Computed values

| Crystal | Case | Functional | Remark | C_Q(⁷¹Ga) [MHz] |
|---|---|---|---|---|
| low-density amorphous InGaZnO4 (5.24 g/cm³) | Ga atom (bonded to 4 O; 3.97 Å from the defect) at interstitial H (charge -1; as a hydroxyl; nearest metals Zn at 2.5 Å, In at 2.5 Å, In at 2.6 Å, Zn at 2.6 Å and In at 3.6 Å) | LAK on r2SCAN geometries | such values missed their lab check; a learned potential made the glass; metals trap two of the electrons, and in HSE06 such forms are almost never as stable as charge +1; includes a lasting rearrangement of the glass | -13.7 |